With DFT (PBEsol), we obtain for GaAlAsP in Pm (1 + 1 superlattice) a mean separation ⟨d⟩ between arsenic and its 4 closest neighbors of 2.444 Å and a mean separation ⟨d⟩ between phosphorus and its 4 closest neighbors of 2.372 Å.